- MnTcO₄ (manganese technetium oxide) in Pnc2: r²SCAN E_f -1.8 eV/atom
- CrMoH₂Cl₄ in P4/m: PBE with spin-orbit coupling in second variation magnetocrystalline anisotropy constant K (PBE) 0.63 MJ/m³, MAE per magnetic atom (PBE) 0.301 meV, orbital moment at the site with the largest magnetic moment (PBE) -0.028 μB